DFT results

Crystal; Space group; Method; Remark; Result; measured
Co5Ni7; Cmmm; DFT-r2SCAN; -; "maximum on-site magnetic moment 2.03 Bohr magnetons; saturation magnetic polarisation Js 1.31 T; magnitude of the spin polarization at the Fermi level 67 %; lowest energy among non-FM spin configurations, referenced to FM 82 meV per magnetic atom"; -
VSi23O48; P1, triclinic; DFT-r2SCAN; the magnetic order is undecided; "maximum on-site magnetic moment 0.72 Bohr magnetons; saturation magnetic polarisation Js 0.01 T; lowest energy among non-FM spin configurations, referenced to FM 0.0 meV per magnetic atom"; -
Cu3CrSi8P12; P1, triclinic; DFT-r2SCAN; -; "maximum on-site magnetic moment 3.31 Bohr magnetons; saturation magnetic polarisation Js 0.00 T; lowest energy among non-FM spin configurations, referenced to FM -38 meV per magnetic atom"; -
chromium tin molybdenum fluoride Cr8SnMo7F48; R-3, rhombohedral; r2SCAN+U; the magnetic order is undecided; "maximum on-site magnetic moment 2.42 Bohr magnetons; saturation magnetic polarisation Js 0.06 T; lowest energy among non-FM spin configurations, referenced to FM -8 meV per magnetic atom"; -
intermetallic Fe11Co5; P4/mmm, tetragonal; DFT-r2SCAN; -; "maximum on-site magnetic moment 2.92 Bohr magnetons; saturation magnetic polarisation Js 2.47 T; magnitude of the spin polarization at the Fermi level 33 %"; -
CuNiMnO4; P4322; r2SCAN+U; -; "maximum on-site magnetic moment 2.66 Bohr magnetons; saturation magnetic polarisation Js 0.66 T; lowest energy among non-FM spin configurations, referenced to FM 4 meV per magnetic atom"; -
calcium cobalt manganese oxide Ca3CoMnO6; C2/c, monoclinic; r2SCAN+U+rVV10; -; "maximum on-site magnetic moment 2.56 Bohr magnetons; saturation magnetic polarisation Js 0.00 T; lowest energy among non-FM spin configurations, referenced to FM -7 meV per magnetic atom"; -
strontium nickel tantalum oxide Sr2NiTaO6; I4/m, tetragonal; DFT-r2SCAN; -; "maximum on-site magnetic moment 0.92 Bohr magnetons; saturation magnetic polarisation Js 0.10 T; magnitude of the spin polarization at the Fermi level 100 %; lowest energy among non-FM spin configurations, referenced to FM 5 meV per magnetic atom"; -
intermetallic La5In2Bi2; Cmce, orthorhombic; DFT-r2SCAN; -; "maximum on-site magnetic moment 0.14 Bohr magnetons; saturation magnetic polarisation Js 0.04 T; magnitude of the spin polarization at the Fermi level 81 %; lowest energy among non-FM spin configurations, referenced to FM 6 meV per magnetic atom"; -
Ni3Ir7; C2/m; DFT-r2SCAN; -; "maximum on-site magnetic moment 0.84 Bohr magnetons; saturation magnetic polarisation Js 0.43 T; magnitude of the spin polarization at the Fermi level 10 %; lowest energy among non-FM spin configurations, referenced to FM 25 meV per magnetic atom"; -
intermetallic Pr3NiSn2; Pnma, orthorhombic; DFT-r2SCAN; "4f moments left out; the magnetic order is undecided"; "maximum on-site magnetic moment 0.11 Bohr magnetons; saturation magnetic polarisation Js 0.07 T; magnitude of the spin polarization at the Fermi level 44 %"; -
AlB2-type GdB2; -; DFT-r2SCAN; -; "maximum on-site magnetic moment 7.09 Bohr magnetons; saturation magnetic polarisation Js 2.31 T; magnitude of the spin polarization at the Fermi level 37 %; lowest energy among non-FM spin configurations, referenced to FM 17 meV per magnetic atom"; -
yttrium indium oxide Y6In2O; Fm-3m, cubic; DFT-r2SCAN; the magnetic order is undecided; "maximum on-site magnetic moment 0.18 Bohr magnetons; saturation magnetic polarisation Js 0.18 T; magnitude of the spin polarization at the Fermi level 62 %; lowest energy among non-FM spin configurations, referenced to FM 1 meV per magnetic atom"; -
intermetallic Co3Pd5; P4/mmm, tetragonal; DFT-r2SCAN; -; "maximum on-site magnetic moment 2.12 Bohr magnetons; saturation magnetic polarisation Js 0.80 T; magnitude of the spin polarization at the Fermi level 70 %; lowest energy among non-FM spin configurations, referenced to FM 12 meV per magnetic atom"; -
double perovskite MnSr2TeO6; P21/c, monoclinic; DFT-r2SCAN; -; "maximum on-site magnetic moment 4.09 Bohr magnetons; saturation magnetic polarisation Js 0.00 T; lowest energy among non-FM spin configurations, referenced to FM -51 meV per magnetic atom"; -
barium zirconium vanadium oxide Ba16Zr7VO32; P4/mmm, tetragonal; r2SCAN0; the magnetic order is undecided; "maximum on-site magnetic moment 0.80 Bohr magnetons; saturation magnetic polarisation Js 0.01 T"; -
orthorhombic CuLa2O4; -; DFT-r2SCAN; -; "maximum on-site magnetic moment 0.50 Bohr magnetons; saturation magnetic polarisation Js 0.00 T; lowest energy among non-FM spin configurations, referenced to FM -96 meV per magnetic atom"; ordered moment = 0.5 μB (for Cu, approximate)
AlFe2O4 spinel; Fd-3m, cubic; DFT-r2SCAN; -; "maximum on-site magnetic moment 3.75 Bohr magnetons; saturation magnetic polarisation Js 1.49 T; magnitude of the spin polarization at the Fermi level 100 %; lowest energy among non-FM spin configurations, referenced to FM 22 meV per magnetic atom"; -
nickel manganese oxide Ni2Mn3O8; R-3m, rhombohedral; r2SCAN+U; -; "maximum on-site magnetic moment 2.69 Bohr magnetons; saturation magnetic polarisation Js 0.75 T; lowest energy among non-FM spin configurations, referenced to FM -48 meV per magnetic atom"; -
Ni3O5B; Pbam, orthorhombic; DFT-HSE06; the magnetic order is undecided; "maximum on-site magnetic moment 1.72 Bohr magnetons; saturation magnetic polarisation Js 0.43 T; lowest energy among non-FM spin configurations, referenced to FM -4 meV per magnetic atom"; -
intermetallic ScZr2In; P4/mmm, tetragonal; DFT-r2SCAN; -; "maximum on-site magnetic moment 0.40 Bohr magnetons; saturation magnetic polarisation Js 0.00 T; magnitude of the spin polarization at the Fermi level 0.00 %; lowest energy among non-FM spin configurations, referenced to FM -10 meV per magnetic atom"; -
niobium sulfide Nb5S8; P312, trigonal; DFT-r2SCAN; the magnetic order is undecided; "maximum on-site magnetic moment 1.10 Bohr magnetons; saturation magnetic polarisation Js 0.02 T; magnitude of the spin polarization at the Fermi level 26 %; lowest energy among non-FM spin configurations, referenced to FM -6 meV per magnetic atom"; -
RuSb7Te16F48; P1; r2SCAN+rVV10; the magnetic order is undecided; "maximum on-site magnetic moment 1.58 Bohr magnetons; saturation magnetic polarisation Js 0.03 T; lowest energy among non-FM spin configurations, referenced to FM 0.0 meV per magnetic atom"; -
bismuth indium tungsten selenide Bi11In20WSe48; P1, triclinic; r2SCAN+rVV10; -; "maximum on-site magnetic moment 1.69 Bohr magnetons; saturation magnetic polarisation Js 0.00 T; lowest energy among non-FM spin configurations, referenced to FM -3 meV per magnetic atom"; -
neptunium telluride NpTe3; Cmcm, orthorhombic; r2SCAN+rVV10; -; "maximum on-site magnetic moment 3.81 Bohr magnetons; saturation magnetic polarisation Js 0.00 T; magnitude of the spin polarization at the Fermi level 0.00 %; lowest energy among non-FM spin configurations, referenced to FM -227 meV per magnetic atom"; -
zirconium molybdenum oxide Zr2MoO6; P-1, triclinic; DFT-HSE06; the magnetic order is undecided; "maximum on-site magnetic moment 1.10 Bohr magnetons; saturation magnetic polarisation Js 0.00 T"; -
Sn7CrHg8Ag16Se8S24; Cm, monoclinic; r2SCAN+rVV10; the magnetic order is undecided; "maximum on-site magnetic moment 2.01 Bohr magnetons; saturation magnetic polarisation Js 0.01 T; lowest energy among non-FM spin configurations, referenced to FM -1 meV per magnetic atom"; -
lanthanum gadolinium molybdenum oxide LaGd7Mo12O48; Cm, monoclinic; DFT-r2SCAN; the magnetic order is undecided; "maximum on-site magnetic moment 6.86 Bohr magnetons; saturation magnetic polarisation Js 0.07 T; lowest energy among non-FM spin configurations, referenced to FM 0.0 meV per magnetic atom"; -
cesium calcium cobalt phosphide CsCaCo4P4; P4/mmm, tetragonal; DFT-r2SCAN; the magnetic order is undecided; "maximum on-site magnetic moment 0.44 Bohr magnetons; saturation magnetic polarisation Js 0.11 T; magnitude of the spin polarization at the Fermi level 25 %; lowest energy among non-FM spin configurations, referenced to FM 0.0 meV per magnetic atom"; -
yttrium zinc ruthenium oxide Y16ZnRu15O48; P-1, triclinic; DFT-r2SCAN; the magnetic order is undecided; "maximum on-site magnetic moment 0.78 Bohr magnetons; saturation magnetic polarisation Js 0.18 T; lowest energy among non-FM spin configurations, referenced to FM 0.0 meV per magnetic atom"; -
calcium chromium zirconium oxide Ca7CrZr4O16; Cm, monoclinic; DFT-r2SCAN; the magnetic order is undecided; "maximum on-site magnetic moment 3.11 Bohr magnetons; saturation magnetic polarisation Js 0.13 T; lowest energy among non-FM spin configurations, referenced to FM -1 meV per magnetic atom"; -
YbNiAl2; Cmcm; DFT-r2SCAN; the magnetic order is undecided; "maximum on-site magnetic moment 0.30 Bohr magnetons; saturation magnetic polarisation Js 0.00 T; magnitude of the spin polarization at the Fermi level 0.00 %; lowest energy among non-FM spin configurations, referenced to FM -1 meV per magnetic atom"; -